First-principles data

Compound & Symmetry & Method & AFQMC volume correction [%] \\
\hline
Al$_{2}$Ge$_{2}$O$_{7}$ & #15 & AFQMC on the volume (against r2SCAN) & 0.2 \\